First-principles data

regular Si-Si bond with added H and OH near the interface of SiO2 on Si(001) (model 3), at a depth of 1.6 Å in the Si from interface 1
functional: TASK
remark: one site in one model; one charge is only metastable; a lower structure may be missing; its rebonding leaves an atom further out short of a bond; its depth differs with its charge; the same calculation in HSE06 missed its lab check
transition level above valence band of Si (+1/0): -0.67 eV

H_i near the Al₂O₃/In₀.₅Ga₀.₅As(110) interface, 0.3 Å into the amorphous Al2O3 from interface 2, the lower (110) face of In0.5Ga0.5As against Al2O3, bonded to 1 As at charge +1, bonded to 1 As at charge -1
functional: DFT (r2SCAN)
remark: one site in one model; one charge is only metastable; the same calculation in HSE06 missed its lab check
transition level above valence band of In0.5Ga0.5As (+1/0): 0.39 eV